{"formula": "cubic cadmium telluride", "sg": "F-43m", "case": "Ag_i at the core of the undissociated screw dislocation, Burgers vector 1/2⟨110⟩, line along ⟨110⟩, core structure: shuffle set, in the middle of a six-membered ring, one defect per 18.5 Å of line", "xc": "HSE06 on r²SCAN geometries", "remark": "the same calculation in r2SCAN missed its lab check in Si; the core shifts or is rebuilt, so it depends on the defects' spacing", "Eb to the dislocation (Eb > 0 attractive), EF − E_VBM = 0.12 eV [eV]": 1.16, "Eb to the dislocation (Eb > 0 attractive), EF − E_VBM = 1.41 eV [eV]": 0.67}
{"formula": "(111) CaF2 surface", "case": "ligand transfer F* + HCl → Cl* + HF, which hands Cl to a top Ca atom (originally bonded to 7 F), simulation cell with a 1.52 nm² cross-section parallel to the surface", "xc": "rev-vdW-DF2//r²SCAN+rVV10", "remark": "r2SCAN+rVV10 missed its lab check on barriers; a higher saddle may lie on the way; a more strongly bound state lies off this path", "Ea,overall (largest rise from any state to a later one, incl. desorption) [eV]": 0.37}
{"formula": "free-standing (001) slab of polar orthorhombic (Pca21) Hf0.5Zr0.5O2 with 6 cation layers", "case": "polar axis c, Hf and Zr in alternating planes, 1×2 cell, with 2 OH⁻ on the positive face and 2 H⁺ on the negative face, doped with 2 Sm for Hf and 1 O vacancy per 53 Å² cell, dopants in the outermost cation layer at the positive face", "xc": "one-shot HSE06 on r²SCAN+rVV10 orbitals and geometries", "remark": "not checked against measurements; includes a lasting rearrangement of the host", "solution energy of samarium for host + bixbyite Sm2O3 → Sm-doped host + monoclinic HfO2 [eV per Sm]": -0.440}
{"formula": "amorphous mixed oxide of indium, gallium and zinc in the atomic proportions 2:1:3", "case": "Zn atom (bonded to 4 O; 3.45 Å from the defect) at an O vacancy (charge +2; the missing O was bonded to 2 In and 2 Zn; nearest metals In at 2.4 Å, In at 2.4 Å, Zn at 2.6 Å, Zn at 3.4 Å and Zn at 3.5 Å)", "xc": "HSE06 on r²SCAN geometries", "remark": "such values missed their lab check; a learned potential made the glass", "⁶⁷Zn quadrupole coupling C_Q (eQV_zz/h) [MHz]": 28.7}